First-principles data

According to PET-OMAD-S (machine-learned potential), PbSnK4Se2Te2 (space group Pm, monoclinic) has a transverse speed of sound in a polycrystal of 1.501 km/s and an elastic Debye temperature of 146.0 K.
According to r2SCAN+D3(BJ), Au3Te6Br2Cl (space group P1, triclinic) has a transverse speed of sound in a polycrystal of 1.223 km/s and an elastic Debye temperature of 133.0 K.